Simulation summary

Crystal, System, Functional, Remark, Result
diamond cubic Si, "substitutional Y dopant (YSi), in its lowest form at each charge", hybrid DFT (HSE06), -, "relaxation volume for q = -1, EF at the VBM 9.5 Å3; relaxation volume in charge state -1 with the Fermi level at the conduction band minimum 12.3 Å3; gradient of formation energy against tensile biaxial strain, (001) plane, charge -1, p-type limit (EF at VBM) -73 meV/%; strain derivative of the defect formation energy for uniaxial stress along [110] (tensile strain positive), charge state -1, EF at the VBM, minimum over defect orientations -43 meV/%; maximum strain derivative of the defect formation energy over orientations, uniaxial tension along [110], charge state -1, Fermi level at the VBM -25 meV/%"
"freestanding HfO₂ membrane with (101) faces and 8 cation layers, derived from the polar oIII polymorph (Pca2_1)", "polar axis c, with 2 × (OH⁻ added on the positive face and H⁺ added on the negative face) per 36 Å² cell", r²SCAN+rVV10, not checked against measurements; sensitive to the arrangement of H; the k-mesh can miss a band edge, ionization energy I at the face with positive polarization charge 5.32 eV; ionisation energy I of the surface with negative bound charge 5.32 eV; P+ surface electron affinity 1.42 eV; EA (negative polar face) 1.42 eV; theoretical Eg (counting any surface states) 3.90 eV
BH₂OC(CH₃)(CHC(CH₃)(O)) adsorbed on the Mo(111) surface, -, detailed balance with unit sticking on r²SCAN+rVV10//rev-vdW-DF2, the same calculation in rev-vdW-DF2 missed its lab check on binding energies, log10 of the rate constant for desorption in s⁻¹ at 200 °C -19.4; log10 of the rate constant for desorption in s⁻¹ at 300 °C -12.7; log10 of the rate constant for desorption in s⁻¹ at 400 °C -8.1
low-density a-InGaZnO₄ (ρ = 4.75 g/cm³), "O atom (bonded to 1 In and 2 Ga; 2.97 Å from the defect) at an O vacancy (charge 0; the missing O was bonded to 1 In and 2 Zn; nearest metals In at 2.0 Å, Zn at 2.2 Å, Zn at 2.6 Å, Ga at 3.1 Å and Ga at 3.3 Å)", LAK on r²SCAN geometries, such values missed their lab check; a learned potential made the glass; includes a lasting rearrangement of the glass, ¹⁷O QCC (C_Q) -4.81 MHz
"OH-terminated SiO₂(101) (α-cristobalite, single silanols, 4.9 OH nm⁻²)", "etch step (*O)3SiCl + HF(g) + H2O(g) → (*O)2SiClF + *OH + H2O(g) (HF breaking the Si-O back bond, with H2O as the proton's relay), 1.63 nm² cell", RPBE//r²SCAN+rVV10, not checked against measurements; a better way to the gas may need less, E_des of the gaseous product 0.08 eV
"reaction CHF₂O⁺(g, rearranged) → HCOF⁺(g) + F(g)", parent molecule: difluoromethoxy radical, ωB97M-V//ωB97X-D3(BJ), not checked against measurements, dissociation energy (T = 0 K) 6.04 eV
hydroxylated wurtzite ZnO(0001) (5.6 bridging OH/nm²), "surface O atom (bonded to H and 3 Zn; level with the adsorbate-free surface's top heavy atom) beside the adsorbed product of the step OH* + aniline → NHPh* + H2O, coverage 0.92 per nm²", r²SCAN ΔSCF on r²SCAN+rVV10 geometries, the slab has an unscreened polarization field; the product may have lower forms, final-state (screening) contribution to the O 1s binding energy shift from the substrate line 0.96 eV
*SiH₂Cl₂ → *SiHCl₂ + *H on Mo₅Si₃(110) (Si-terminated), -, harmonic transition-state theory on r²SCAN+rVV10//rev-vdW-DF2, "the same calculation in rev-vdW-DF2 missed its lab check on barriers; the barrier may be too low, as DFT didn't follow the whole path; it probably has a faster way to split", log10 of the forward rate constant in s⁻¹ at 200 °C 12.4; log10 of the forward rate constant in s⁻¹ at 300 °C 12.4; log10 of the forward rate constant in s⁻¹ at 400 °C 12.4; base-10 logarithm of the per-site reverse rate constant in s⁻¹ at 300 °C and unit coverages 6.0; log10 of the reaction probability per incident gas molecule at 300 °C 0.0